DFT results

crystal	space group	case	theory	remark	cleavage energy [J/m^2]
Hf₂TaSn₂Se₁₀	C2/m, #12	sheet, 2-layer slab	r2SCAN+D3(BJ)	doubtful: the cells may differ in a second way, such as a distortion that only some of them made, so their differences needn't come from the stated change	0.33